the reaction N2H4* → 2 NH2* on Mo(110) precovered with 8.0 O per nm², 1.12 nm² cell
functional: r2SCAN+rVV10//rev-vdW-DF2
remark: the same calculation in rev-vdW-DF2 missed its lab check on clean surfaces' barriers
forward activation barrier from the adsorbed reactant: 0.63 eV
reverse E$_a$ relative to isolated adsorbed products: 3.04 eV
TS energy shift, covered minus clean surface, gas-referenced: 0.25 eV

surface reaction Ir(acac)2(ads) → Ir(acac)(ads) + acac(ads) on Ir(211), acac: acetylacetonate
functional: rev-vdW-DF2
remark: this method missed its lab check; the saddle is mainly another motion than the bond's breaking
forward activation barrier from the adsorbed reactant: 0.56 eV

surface reaction AlF$_2$I_ads → AlFI_ads + F_ads on CoAl(110), Al/Co termination
functional: optB88-vdW//rev-vdW-DF2
remark: the same calculation in rev-vdW-DF2 missed its lab check; a pose with a barely broken bond is lower
forward activation barrier from the adsorbed reactant: 0.64 eV

surface reaction CH$_2$CO_ads → CH$_2$C_ads + O_ads on single-crystal Rh(211)
functional: RPBE//rev-vdW-DF2
forward activation barrier from the adsorbed reactant: 0.58 eV
apparent activation barrier, referenced to the gas-phase reactant: -0.34 eV